Crystal, Space group, Theory, Result
Co4NiCu5 intermetallic, P3m1, HSE06, DOS within ~0.2 eV of EF 0.358 states/eV per atom; spin polarisation of the electronic states near the Fermi level -37.01 %; highest spin magnetic moment among all atomic sites 2.131 Bohr magnetons
indium gallium aluminum arsenide (In5GaAlAs7), R3m, vdW-DF-cx, calculated band gap Eg 0.00 eV